DFT results

Task: estimate the r²SCAN result for Ag3BiSe4 (P-43m).
Answer: B0 50 GPa

Q: What does r²SCAN give for Y₃PdNiCuGa₃ (P6̄, no. 174)?
A: The B0 is 96 GPa.

Task: estimate the PBEsol result for ZnFeO₂ (Pmmm, no. 47).
Answer: B0 184 GPa

Task: estimate the MACE-MPA-0 (machine-learned potential) result for Ti₃V₃MoCo (Fmmm, no. 69) (remark: doubtful: the cell is unstable against strain in DFT).
Answer: B0 137 GPa

Task: estimate the HSE06 result for SnSTe (F-43m) (on the lattice of ReSTe).
Answer: B0 124 GPa

Task: estimate the MACE-MPA-0 (machine-learned potential) result for TlPtSbO6 (P312).
Answer: B0 92 GPa

Q: What does PBEsol give for PdCu₂Li₂ (R3̄m, no. 166)?
A: The B0 is 81 GPa.

Task: estimate the PBEsol result for Co2FeSi (Fm-3m).
Answer: B0 230 GPa

Q: What does PBEsol give for BaGd₂Se₃ (P3̄m1, no. 164) (remark: not the ground state)?
A: The B0 is 62 GPa.

Task: estimate the PBEsol result for RhSn₂ (Fm3̄m, no. 225).
Answer: B0 115 GPa

Q: What does PET-MAD-S 1.6+D3(BJ) (machine-learned potential) give for CsMg₂Cd₂As₃ (P4mm, no. 99)?
A: The B0 is 31 GPa.

Q: What does PET-OMAD-S (machine-learned potential) give for HfNb₂Si₂C₅ (R3m, no. 160)?
A: The B0 is 185 GPa.